DD-PBE0 on HSE06 geometries run on 4H-SiC (P63mc), interstitial Ti, 4H polytype, charge 0, spin 1, about Cs symmetry, nucleus: C with 4 Si at 1.80 to 1.97 Å and 1 Ti at 2.14 Å, 2.14 Å from the atom with the most spin, mean of 2 alike (remark: the ground state is unsure) finished: isotropic ¹³C hyperfine coupling a = -0.09 MHz, axial ¹³C hyperfine coupling b (A∥ = a + 2b) = 2.35 MHz, net spin on the atom (in its Voronoi cell) = 0.083 electrons